{"compound": "bare W(110)", "system": "surface W atom (bonded to 10 W, and to 2 C and N of the adsorbate; level with the adsorbate-free surface's top heavy atom) beside intact adsorbed imidazole, coverage 0.88 per nm²", "method": "RPBE ΔSCF on r2SCAN+rVV10 geometries", "remark": "its lab check passed, but had no case like this", "binding energy Eb of the tungsten 4f7/2 level with respect to the Fermi energy after calibration to one experimental line [eV]": 31.14, "W 4f7/2 CLS relative to the substrate component [eV]": -0.25}